Calculated properties

Calculations on the reaction Ru(PhEt)(Et-chd·H)* + H2 → RuH(PhEt)* + Et-chd·H2 on methylated amorphous SiO2 (a model of SiOCH), with 2.8 Si-CH3 and 1.4 OH per nm², carrying the product of O-H* + Ru(PhEt)(Et-chd) → O-Ru(PhEt)(Et-chd·H)* (supercell area 1.45 nm², p_gas = 10 Pa) with transition-state theory on ωB97M-V//r²SCAN+rVV10 (remark: not checked against measurements; a higher saddle may lie on the way; a lower path may exist; an unconfirmed saddle; its electronic state is in doubt; one patch of a glass that a learned potential made; the slab may have a lower form; with estimated vibrations) yield a log10 of the rate constant of the reaction from the adsorbed state in s⁻¹ (250 °C) of -4.2.